Simulation summary

When amorphous titanium niobium tellurium oxide (Ti₀.₇₁Nb₀.₀₉Te₀.₂O₂.₀₄₅) is calculated with r2SCAN (remark: a learned potential made the glass), the zero-frequency dielectric constant is 24.2.

When amorphous Zn67W20In7Sn6 oxide is calculated with r2SCAN (remark: a learned potential made the glass), the zero-frequency dielectric constant is 13.3.

When amorphous Te-Ge (27 at.% Ge, balance Te) is calculated with r2SCAN (remark: a learned potential made the glass), the zero-frequency dielectric constant is 26.3.

When amorphous Hf81Lu19 oxide is calculated with r2SCAN (remark: a learned potential made the glass), the zero-frequency dielectric constant is 18.2.

When a-Al0.59Si0.41O0.77N0.63 is calculated with r2SCAN (remark: a learned potential made the glass), the zero-frequency dielectric constant is 8.84.

When amorphous Se-Sn-Ge (9 at.% Sn and 5 at.% Ge, balance Se) is calculated with r2SCAN (remark: a learned potential made the glass), the zero-frequency dielectric constant is 9.14.

When amorphous Si-C-O-H (40 at.% C, 9 at.% O and 8 at.% H, balance Si, mass density 2.671 g cm⁻³) is calculated with r2SCAN (remark: a learned potential made the glass), the zero-frequency dielectric constant is 9.85.

When amorphous Ge9Se91 is calculated with r2SCAN (remark: a learned potential made the glass), the zero-frequency dielectric constant is 8.38.

We ran r2SCAN on amorphous tantalum hafnium aluminum oxide (Ta₀.₅₅Hf₀.₂₇Al₀.₁₈O₂.₁₈₅) (remark: a learned potential made the glass) and found that its zero-frequency dielectric constant is 15.9.

When amorphous germanium lead oxide (Ge₀.₆₃Pb₀.₃₇O₁.₆₃) is calculated with r2SCAN (remark: a learned potential made the glass), the zero-frequency dielectric constant is 11.8.

When amorphous aluminum hafnium strontium oxide (Al₀.₆₂Hf₀.₂₆Sr₀.₁₂O₁.₅₇) is calculated with r2SCAN (remark: a learned potential made the glass), the zero-frequency dielectric constant is 11.8.

We ran r2SCAN on amorphous Ge45As6Se49 (remark: a learned potential made the glass) and found that its zero-frequency dielectric constant is 16.7.

When amorphous Si₂₆.₅Al₁₃.₆O₃₂.₉N₂₇ is calculated with r2SCAN (remark: a learned potential made the glass), the zero-frequency dielectric constant is 7.60.

When amorphous Ge32Te50Se13S5 is calculated with r2SCAN (remark: a learned potential made the glass), the zero-frequency dielectric constant is 22.3.

When amorphous Hf40Lu30Zr16Ta14 oxide is calculated with r2SCAN (remark: a learned potential made the glass), the zero-frequency dielectric constant is 19.0.

When amorphous Hf₃₈.₅O₃₀.₈N₃₀.₈ is calculated with r2SCAN (remark: a learned potential made the glass), the zero-frequency dielectric constant is 24.5.